Simulation summary

Within HSE06+D3, a sheet of SnPdS4 [P2/m, no. 10] (layer number N = 1) is found to have an electron affinity of 5.22 eV.

Within r2SCAN, the ZnBeTe2 (11-20) surface [P3m1, no. 156] (8.2 Å slab) is found to have an electron affinity of 3.09 eV.

The (100) surface of Zn3Sb2 [P-1] (8.4 Å film) was studied in HSE06, where its electron affinity equals 3.67 eV.

the GaKH2 (001) surface [Cmcm, no. 63] (9.0 Å slab) was studied in r²SCAN+D3(BJ)-ATM+SOC, where its electron affinity equals 2.28 eV.

Within r²SCAN+D3(BJ), the WLiNa3O5 (010) surface [P-1, no. 2] (11.4 Å slab) is found to have an electron affinity of 0.96 eV.

Within r²SCAN+rVV10, a sheet of orthorhombic silicon diphosphide [Pnma, no. 62] (2-layer slab) is found to have an electron affinity of 4.24 eV.

the PbNiTh (110) surface [F-43m, no. 216] (13.9 Å slab) was studied in LDA, where its electron affinity equals 3.71 eV.

Within HSE06, the Sn5GeSe6 (010) surface [C2/m, no. 12] (12.5 Å slab) is found to have an electron affinity of 3.68 eV.

Within HSE06, the (100) surface of Li5CuO4 [C2/m] (8.9 Å film) is found to have an electron affinity of 4.09 eV.

Within HISS, the Ga4BP5 (11-20) surface [R3m, no. 160] (3.7 Å slab) is found to have an electron affinity of 3.62 eV.

Within r2SCAN, substitutional vanadium on the W site (next to 5 S and 1 Te) in a sheet of ordered WS1.5Te0.5 (sublattice concentration 1/12) (remark: doubtful) is found to have an electron affinity of 5.67 eV.

Within PBEsol, the (100) surface of RaPo3 [P4/mbm] (16.5 Å film) is found to have an electron affinity of 4.00 eV.

A sheet of silicon phosphide [R3m, no. 160] (4-layer slab) was studied in HSE06+D3, where its electron affinity equals 4.34 eV.

the CoNa3O2 (100) surface [P42/mnm, no. 136] (9.3 Å slab) was studied in PBEsol, where its electron affinity equals 1.90 eV.

Within HSE06, the GeSi2 (101) surface [I41/amd, no. 141] (H-capped slab of thickness 15.2 Å) is found to have an electron affinity of 3.42 eV.

Within r2SCAN, Te(Br) in a sheet of NbS2Br2 (sublattice concentration 1/12) (remark: doubtful) is found to have an electron affinity of 5.03 eV.

the FeLaF6 (001) surface [Fm-3m, no. 225] (8.5 Å slab) was studied in HSE06, where its electron affinity equals 4.69 eV.

Within TASK, the Al2GaAs3 (100) surface [Pmn21, no. 31] (8.0 Å slab) is found to have an electron affinity of 3.63 eV.

Within HSEsol+SOC, the AuBa2P (11-20) surface [R-3m, no. 166] (4.6 Å slab) is found to have an electron affinity of 1.94 eV.

Within mTASK, the (100) surface of BaAg2GeS4 [I222] (10.0 Å film) (remark: doubtful: a label or description may not fit the structure that was computed) is found to have an electron affinity of 2.69 eV.

Within HISS, the ZnVSrF6 (11-20) surface [P312, no. 149] (8.1 Å slab) is found to have an electron affinity of 2.08 eV.

the ordered Mg0.5Cd0.5Te (010) surface [C2/m, no. 12] (8.4 Å slab) was studied in MS-B86bl, where its electron affinity equals 4.36 eV.

the CdSr2O3 (10-10) surface [P-3m1, no. 164] (6.1 Å slab) was studied in SCAN+rVV10 (remark: doubtful: the cells may differ in a second way, such as a distortion that only some of them made, so their differences needn't come from the stated change), where its electron affinity equals 2.71 eV.

Within r²SCAN+rVV10, a sheet of ordered HfS1.5Se0.5 is found to have an electron affinity of 5.03 eV.